Simulation summary

formula	symmetry	case	functional	surface energy γ [J/m²]
Fe11Si5	I4/mmm, tetragonal	(102) facet	DFT (r2SCAN)	1.9
α-CsReO4	I41/amd, tetragonal	(101) facet	DFT (r2SCAN)	0.1